Computed values

We ran GGA-PBEsol on HgNa$_{2}$O$_{2}$ in #139 (at 7.5 GPa) (remark: doubtful) and found that its smallest first-neighbour distance of oxygen is 1.974 Å and its distance from O to its farthest first-shell neighbor is 1.974 Å.